r²SCAN gives the (201) Co3Mn2VB3 surface (Pmma) a surface formation energy of 3.0 J m-2.
r²SCAN gives the (101) surface of Mn3Pd (P-4m2) a surface formation energy of 1.7 J m-2.
r²SCAN predicts that the (20-21) BiSc2Te surface (P6_3/mmc) has a surface formation energy of 0.8 J m-2.
r²SCAN gives the (201) Cr2Y2C3 surface (C2/m) a surface formation energy of 1.5 J m-2.
r²SCAN predicts that the (211) WMn2Si surface (Fm-3m) (without spin polarization) has a surface formation energy of 3.5 J m-2.
r²SCAN predicts that the (010) surface of NbO2 (P21/c) has a surface formation energy of 1.2 J m-2.
r²SCAN predicts that the (111) RuVAs surface (F-43m) (remark: may be polar) has a surface formation energy of 2.0 J m-2.
r2SCAN+rVV10 gives the (110) surface of KNbMoO6 (Cc) (remark: may be polar) a surface formation energy of 0.9 J m-2.